Task: estimate the r2SCAN+rVV10//rev-vdW-DF2 result for the reaction Pt(CH3)2(CO)2* → Pt(CH3)(CO)2* + CH3* on Si-terminated PtSi(011) (axes b < a < c) precovered with 3.8 CH3 per nm² (1.58 nm² cell) (remark: the same calculation in rev-vdW-DF2 missed its lab check on clean surfaces' barriers).
Answer: activation barrier from the adsorbed reactant 0.30 eV, energy of the transition state relative to the gas-phase reactant -1.24 eV and energy of the transition state less that on the clean surface, both relative to the gas 0.14 eV

Task: estimate the DFT (r2SCAN) result for cleavage through a sheet of Sc on Rh sites in the (111) plane of Rh (Fm-3m) (4.0 Sc per nm² or 1 per 4 primitive cells of the plane, neutral cell, cut between atomic planes 2.19 Å apart) (remark: r2SCAN probably overstates the clean faces' magnetism).
Answer: rigid separation energy (at a rigid opening of 2.2 Å) 4.160 J/m² and rigid separation energy (rigidly separated, far apart) 4.526 J/m²

Task: estimate the PBE0-D3(BJ)/SMD//B3LYP-D4 result for P-O bond cleavage in PO(OH)<sub>2</sub>-OPO(OH)<sub>2</sub> (a PSG cluster model) by HF/H<sub>3</sub>O⁺ in aqueous solution (3 further explicit waters, etchant at 1 mol/L, its parts already together, associative path) (remark: this method missed its lab check).
Answer: Gibbs energy of the first intermediate relative to the separated reactants (adduct, 25 °C) 34.3 kJ/mol

Q: What does LAK ΔSCF on r2SCAN geometries give for an O atom (neighbours Ga at 1.81 Å (which has 4 O), Ga at 1.86 Å (4 O), Zn at 1.99 Å (4 O)) in amorphous GaZnO_x (Ga/Zn = 2/1) (defect-free, quenched sample 6) (remark: not checked against measurements; a learned potential made the glass)?
A: The core-level O 1s binding-energy shift (relative to its element's mean in the defect-free film) is 0.22 eV.

Task: estimate the optB88-vdW//rev-vdW-DF2 result for O atom transfer from adsorbed CH<sub>3</sub>N(CH<sub>3</sub>)CH<sub>2</sub>C(CH<sub>3</sub>)O to the Al-terminated Ni<sub>2</sub>Al<sub>3</sub>(10-11) surface, leaving CH<sub>3</sub>CCH<sub>2</sub>N(CH<sub>3</sub>)CH<sub>3</sub>* (remark: the same calculation in rev-vdW-DF2 missed its lab check; the barrier may be far too high, as the path may not begin at the reactant's lowest pose).
Answer: activation barrier from the adsorbed reactant 0.91 eV and energy of the transition state relative to the gas-phase reactant -2.40 eV

Q: What does DFT (r2SCAN) give for Ir diffusing by the vacancy mechanism in dititanium nitride (Ti<sub>2</sub>N) (P4<sub>2</sub>/mnm) (on Ti's site, paired with a vacancy of Ti)?
A: The magnetic moment of Ir (in the lowest state) is 0 μB, the relaxation volume (in the lowest state) is -4.6 Å³ and the shortest Ir-N distance (in the lowest state) is 2.03 Å.

Q: What does optB88-vdW on rev-vdW-DF2 geometries give for an ordered monolayer of the carboxylic acid C3H6O2 (R-COOH → RCOO* + H*, R = ethyl, H* on a surface anion) on bare rutile TiO<sub>2</sub>(110) (remark: not checked against measurements; sensitive to the slab's thickness; a small difference, which magnifies errors; at one density or more, protons moved, so the layer isn't quite the equation's product)?
A: The reaction energy per added molecule (on going from 2.61 to 3.49 per nm², negative if favourable) is -1.6 eV.

Task: estimate the r2SCAN+rVV10 result for the reaction Al-O + HCl → Al-Cl + H-O of one molecule with one Al-O bond in non-crystalline Al<sub>3</sub>O<sub>3</sub>N (mean over 3 typical bonds) (remark: this method missed its lab check on reaction energies; a learned potential made the glass; the search is unsure in glasses with a metal; many such bonds gave no path; at some sites the attacked bond doesn't fully break).
Answer: reaction energy (from the free gas and the empty glass, negative if favourable) 2.52 eV

Task: estimate the DFT (r2SCAN) result for the Ta<sub>Hf</sub> defect in ordered Hf<sub>0.5</sub>Zr<sub>0.5</sub>O<sub>2</sub> (Pc) (net spin 1 μB at charge 0 and 2 μB at charge -1) (remark: the host also self-traps holes; such energies were too low in their lab check).
Answer: vertical emission energy if radiative (hole capture at charge -1) 3.51 eV

Q: What does r2SCAN on r2SCAN+rVV10 geometries give for a Mo atom (bonded to 2 O and 2 Cl, and to 2 N of the surface) of intact adsorbed MoO2Cl2 on GaN(10-10), with one NH2 on each top Ga and one H on each top N (coverage 1.01 per nm²) (remark: less sure, as electrons probably drifted into a level that the hole pulls down)?
A: The Bader charge of Mo (with the core hole, counting its charge) is 2.20 e and the adsorbate's gain of Bader electrons with the core hole (which overstates the charge transfer) is 0.43.

Q: What does r2SCAN+rVV10 give for one O atom on free-standing monolayer h-BN, four-atom hole around one N (that N and its three neighbours removed) (at the transition state for passing through) (remark: bonds of the sheet break open)?
A: The distance from the sheet's mid-plane is 0.00 Å, the Bader charge of O is -0.37 e, the magnetic moment in the PAW sphere of O is 0.00 μB, the shortest distance from the guest O to the sheet's N is 1.44 Å, the largest displacement of an atom of the sheet is 0.33 Å and the deformation energy of the sheet is 0.34 eV.

Task: estimate the LAK on r2SCAN geometries result for an O atom (bonded to 3 In and 1 Ga; 3.82 Å from the defect) at an O vacancy holding two H (charge 0; as two H on metals; the missing O was bonded to 1 In and 2 Ga; nearest metals Ga at 2.1 Å, In at 2.1 Å, Ga at 2.4 Å, Ga at 3.2 Å and In at 3.7 Å) in amorphous In-Ga-Zn-O (In:Ga:Zn = 3:2:1) (remark: such values missed their lab check; a learned potential made the glass).
Answer: quadrupole coupling C_Q of ¹⁷O 2.23 MHz

Task: estimate the transition-state theory on HSE06-D3(BJ)//r2SCAN+rVV10 result for the reaction Ga(CH3)3(g) + H* → Ga(CH3)2* + CH4(g) (exchange with a surface group; the two bonds swap partners) at a surface Ge atom on H-covered Ge(110) (1.36 nm² cell) (remark: not checked against measurements).
Answer: log10 of the rate of crossing the barrier in s⁻¹ (from the gas at 1 Torr, per free site, 300 °C) -5.8, log10 of the rate of crossing the barrier in s⁻¹ (from the gas at 1 Torr, per free site, 400 °C) -4.9, log10 of the rate of crossing the barrier in s⁻¹ (from the gas at 1 Torr, per free site, 500 °C) -4.2, log10 of the rate constant of crossing the barrier in s⁻¹ (from the adsorbed state, 300 °C) 2.2, log10 of the rate constant of crossing the barrier in s⁻¹ (from the adsorbed state, 400 °C) 3.7 and log10 of the rate constant of crossing the barrier in s⁻¹ (from the adsorbed state, 500 °C) 4.7

Task: estimate the TASK on r2SCAN+rVV10 geometries result for a short-circuited NbN(111)/Al<sub>0.86</sub>Sc<sub>0.14</sub>N(0001)/NbN(111) capacitor with a wurtzite film and N-terminated electrodes (8 cation planes thick, ordered alloy with zigzag chains of the rarer cation, rock-salt NbN strained to fit the film, single domain) (remark: the same calculation in r2SCAN+rVV10 missed its lab check; an electrode reconstructed; an interface reacted; includes any change in the interface's bonding).
Answer: change in the electron barrier on polarization switching (pointing away from the electrode minus toward it) 0.57 eV

Task: estimate the DFT (r2SCAN) result for the (011) facet of Cu<sub>3</sub>Sn intermetallic (Pmmn) (D0a structure, axes b < c < a, 16.0 Å slab, relaxed in the 1×1 cell, cut between atomic planes 0.61 Å apart, with Cu outermost on both sides, for the Sn atom 0.42 Å below the outermost atom).
Answer: outward displacement from the bulk site 0.28 Å, lateral displacement from the bulk site 0.03 Å, Bader charge 0.24 e and shortest Sn-Cu distance 2.596 Å

Task: estimate the HSE06 on r2SCAN+rVV10 geometries result for Si/Ti co-doped tetragonal ZrO<sub>2</sub> (P42/nmc) with 3.12% Si and 3.12% Ti on the cation sites (stress-free, one quasi-random Zr30SiTiO64 cell) (remark: not checked against measurements).
Answer: calculated band gap (counting any defect levels) 5.07 eV

Q: What does PBEsol on HSE06 geometries give for Tc on Al's site in wurtzite AlN (P63mc) (charge -2, spin 2, about Cs symmetry, nucleus: Tc with 4 N at 2.13 to 2.28 Å, part of the defect and with the most spin) (remark: transition-metal guests' couplings missed their lab check; the orbital term is left out, and may be large)?
A: The isotropic ⁹⁹Tc hyperfine coupling a is -47.2 MHz and the axial ⁹⁹Tc hyperfine coupling b (A∥ = a + 2b) is 23.7 MHz.

Q: What does optB86b-vdW on r2SCAN geometries give for the Pt<sub>C</sub> defect in molybdenum monocarbide (MoC) (P-6m2) (remark: not checked against measurements)?
A: The solution energy (against bulk Pt and diamond) is 6.93 eV.

Task: estimate the RPBE//rev-vdW-DF2 result for Al(Me-amd)(CH<sub>3</sub>) adsorbed on NiAl(100) with Al termination (Me-amd: N,N'-dimethylacetamidinate) (remark: the same calculation in rev-vdW-DF2 missed its lab check).
Answer: formation energy (against Al(s), CH4(g), NH3(g) and H2(g)) 3.77 eV

Q: What does r2SCAN on HSE06 geometries give for P<sub>C</sub>–B<sub>C</sub> in 4H-carborundum (4H polytype, charge +1, spin 1/2, on the quasi-cubic site of C and the quasi-cubic site of C, about C1 symmetry, nucleus: Si with 3 C at 1.87 to 1.88 Å and 1 B at 2.01 Å, 2.01 Å from the atom with the most spin) (remark: the isotropic part lacks core polarization)?
A: The isotropic ²⁹Si hyperfine coupling a is -36.8 MHz and the axial ²⁹Si hyperfine coupling b (A∥ = a + 2b) is -20.0 MHz.

Task: estimate the harmonic transition-state theory on RPBE//rev-vdW-DF2 result for the reaction SiH2I2* → SiH2I* + I* on Si-terminated NiSi2(111) precovered with 8.7 Cl per nm² (1.15 nm² cell) (remark: the surface itself rearranges; the barrier may be too high, as the path starts above the reactants' lowest state; the layer rearranges into a higher form than its reference, and a lower one may exist; the reactant is unbound in this method, so this means little).
Answer: log10 of the forward rate constant in s⁻¹ (200 °C) -30.2, log10 of the forward rate constant in s⁻¹ (300 °C) -22.9 and log10 of the forward rate constant in s⁻¹ (400 °C) -17.8

Task: estimate the hybrid DFT (HSE06) result for Cl on O's site in cubic Y2O3 (Ia-3) (charge -1, spin 1, about C1 symmetry, nucleus: Y with 5 O at 2.17 to 2.38 Å and 1 Cl at 2.64 Å, 3.96 Å from the atom with the most spin).
Answer: net spin on the atom (in its Voronoi cell) 0.247 electrons, net s spin on the atom (in its PAW sphere) 0.017 electrons, net p spin on the atom (in its PAW sphere) 0.033 electrons, net d spin on the atom (in its PAW sphere) 0.128 electrons and net f spin on the atom (in its PAW sphere) 0.003 electrons

Task: estimate the hybrid DFT (HSE06) result for the Pt<sub>Al</sub> defect in alpha-aluminum(III) oxide (R-3c) (charge -2, spin 1/2, about C1 symmetry, nucleus: O with 4 Al at 1.86 to 1.99 Å, 2.82 Å from the atom with the most spin) (remark: this charge is never the stable one).
Answer: net p spin on the atom (in its PAW sphere) 0.005 electrons

Q: What does PBEsol ΔSCF on r2SCAN+rVV10 geometries give for a surface Zn atom (bonded to 2 F and O, and to N of the adsorbate; 0.2 Å below the adsorbate-free surface's top heavy atom) beside intact adsorbed aniline on fluorinated wurtzite ZnO(10-10), with 11.9 F per nm² (coverage 0.75 per nm²) (remark: its lab check passed, but had no case like this; the surface is metastable, as it has a lower form; its calibration, in a metal, may not carry over; a bond of the surface opens)?
A: The core-level Zn 2p3/2 binding energy (from the vacuum level of the adsorbate-free surface, calibrated to one measured line) is 1028.42 eV.

Task: estimate the r2SCAN+rVV10 result for the band of the C-C stretch of CH3 bonded to C (mixed with the rock of CH3 bonded to C; the higher in wavenumber of 2 such; one mode per cell) at the reacting site after the step N-H* + Hf(NEtMe)4 → N-Hf(NEtMe)3* + HNEtMe on Si(100)-(2×1), with one NH2 and one H on each dimer, and every NH2 on the same side of the row (1.2 nm² cell) (remark: the product may have lower forms).
Answer: harmonic wavenumber 1063 cm-1

Task: estimate the r2SCAN+rVV10 result for the etch step NF3(g) → 2 F (each on 3 Ni) + NF (on 3 Ni) (NF3 breaking its N-F bond) on bare Ni(111) surface (0.83 nm² cell).
Answer: Bader charge of the reacting Ni atom at the transition state 0.11 e, Bader charge of the reacting N atom at the transition state 0.62 e and Bader charge of the reacting F atom at the transition state -0.36 e

Task: estimate the DFT (r2SCAN) result for a Ga atom (bonded to 5 O; 2.44 Å from the defect) at an O vacancy (charge +2; the missing O was bonded to 2 Ga and 2 Zn; nearest metals Ga at 1.9 Å, Zn at 2.4 Å, Ga at 2.4 Å, Zn at 2.5 Å and Zn at 3.6 Å) in amorphous In-Ga-Zn-O (In:Ga:Zn = 2:1:3) (remark: such values missed their lab check; a learned potential made the glass; includes a lasting rearrangement of the glass).
Answer: quadrupole coupling C_Q of ⁷¹Ga -19.9 MHz and field-gradient asymmetry η 0.70

Task: estimate the r2SCAN+rVV10//rev-vdW-DF2 result for transfer of a CH<sub>3</sub>CH(CH<sub>2</sub>)CH<sub>3</sub> ligand from adsorbed Al(CH<sub>3</sub>CH(CH<sub>2</sub>)CH<sub>3</sub>)2(Cp) to the Al-terminated RuAl(100) surface, leaving Al(CH<sub>3</sub>CH(CH<sub>2</sub>)CH<sub>3</sub>)(Cp)* (remark: the same calculation in rev-vdW-DF2 missed its lab check; an adsorbate's ring lies on the surface, and has nearly left its metal).
Answer: activation barrier from the adsorbed reactant 0.83 eV

Q: What does DFT (r2SCAN) give for an O atom (bonded to 4 Ga; 3.18 Å from the defect) at an O vacancy (charge 0; the missing O was bonded to 3 Ga and 1 Zn; nearest metals Ga at 1.6 Å, Ga at 1.8 Å, Ga at 2.1 Å, Zn at 2.7 Å and Ga at 3.5 Å) in amorphous Ga-Zn oxide (Ga:Zn = 5:1) (remark: such values missed their lab check; a learned potential made the glass)?
A: The quadrupole coupling C_Q of ¹⁷O is 1.09 MHz and the field-gradient asymmetry η is 0.67.

Task: estimate the r2SCAN+rVV10 on rescaled rev-vdW-DF2 geometries result for the Mg_Mo defect 2.5 Å below the Mo(111) surface (remark: the same calculation in rev-vdW-DF2 missed its lab check on pure metals).
Answer: substitution energy (Mg taken from solid Mg, Mo returned to solid Mo) 1.37 eV and segregation energy (from the like site 5.2 Å deep, negative if this site is favored) -0.04 eV

Task: estimate the DFT (r2SCAN) result for Li diffusing by the vacancy mechanism in zirconium disilicide (ZrSi<sub>2</sub>) (Cmcm) (on Si's site, paired with a vacancy of Si, axes c < a < b) (remark: not checked against measurements).
Answer: solute-vacancy binding energy (positive if they attract) -0.30 eV

Task: estimate the transition-state theory on rev-vdW-DF2//r2SCAN+rVV10 result for the reaction In(CH3)3(g) → In(CH3)2* + CH3* (dissociative adsorption) at the two atoms of one dimer (bare As and bare As) on clean GaAs(001) with the c(4×4)β reconstruction (the dimer is the middle one of its block, 1.28 nm² cell) (remark: r2SCAN+rVV10 missed its lab check on barriers).
Answer: log10 of the rate of crossing the barrier in s⁻¹ (from the gas at 1 Torr, per free site, 400 °C) -5.4, log10 of the rate of crossing the barrier in s⁻¹ (from the gas at 1 Torr, per free site, 550 °C) -4.4, log10 of the rate of crossing the barrier in s⁻¹ (from the gas at 1 Torr, per free site, 700 °C) -3.7, log10 of the rate constant of crossing the barrier in s⁻¹ (from the adsorbed state, 400 °C) 3.1, log10 of the rate constant of crossing the barrier in s⁻¹ (from the adsorbed state, 550 °C) 4.7 and log10 of the rate constant of crossing the barrier in s⁻¹ (from the adsorbed state, 700 °C) 5.8